DFT results

When trigonal Zr2TiN3 in P-3m1 ((0001)-plane biaxial strain: -1.5%) is calculated with DFT-PBE, the density of states within about 0.2 eV of the Fermi energy is 0.338 states/eV per atom.

When tetragonal PbZnSSe in P4/mmm is calculated with DFT-PBEsol, the density of states within about 0.2 eV of the Fermi energy is 0.215 states/eV per atom and the mean magnitude of the group velocity on the Fermi surface is 7.226 10⁵ m/s.

In the lab, PbFe0.5Nb0.5O3 (alloy, rhombohedral perovskite, R3) at ambient pressure shows an ordered moment of 2.55 μB (polycrystal, for Fe, 4.2 K, neutron diffraction). When Pb2FeNbO6 in Fm-3m (at 5 GPa) is calculated with DFT-PBEsol (remark: doubtful), the density of states within about 0.2 eV of the Fermi energy is 0.298 states/eV per atom, the near-EF spin polarization is 7.67 % and the largest on-site spin moment is 3.599 μB.

When hexagonal LaAg2 in P6/mmm (lattice fixed to that of LaZn2) is calculated with SCAN, the density of states within about 0.2 eV of the Fermi energy is 0.657 states/eV per atom and the mean magnitude of the group velocity on the Fermi surface is 5.154 10⁵ m/s.

When Cu2NiSn in F-43m (at 10 GPa) is calculated with DFT-PBEsol, the density of states within about 0.2 eV of the Fermi energy is 0.348 states/eV per atom and the mean magnitude of the group velocity on the Fermi surface is 9.069 10⁵ m/s.

We ran TPSS on tetragonal Sr2BiTaO6 in P4/mmm (remark: doubtful) and found that its density of states within about 0.2 eV of the Fermi energy is 0.105 states/eV per atom.

We ran DFT (LDA) on tetragonal BaSrPb2O6 in P4/mmm (remark: doubtful) and found that its density of states within about 0.2 eV of the Fermi energy is 0.148 states/eV per atom.

When hexagonal ZrRuSi in P-62m is calculated with DFT-PBE, the density of states within about 0.2 eV of the Fermi energy is 0.439 states/eV per atom.

When Sn2Si3C4Ge in P3m1 (-2.25% biaxial strain in the (0001) plane) is calculated with LAK, the density of states within about 0.2 eV of the Fermi energy is 0.138 states/eV per atom.

We ran DFT (LDA) on trigonal InTaCSn in P3m1 (under 0.5 GPa pressure) and found that its density of states within about 0.2 eV of the Fermi energy is 0.458 states/eV per atom and its mean magnitude of the group velocity on the Fermi surface is 3.684 10⁵ m/s.

We ran AM05 on hexagonal Mn3Fe3GaBi in P-6m2 (-3% strain along the [0001] axis, no transverse cell relaxation) and found that its density of states within about 0.2 eV of the Fermi energy is 0.863 states/eV per atom, its near-EF spin polarization is 16.89 % and its largest on-site spin moment is 2.049 μB.

We ran rSCAN on IrNiSi2 in Pmn21 (-1.5% biaxial strain in the (001) plane) and found that its density of states within about 0.2 eV of the Fermi energy is 0.159 states/eV per atom.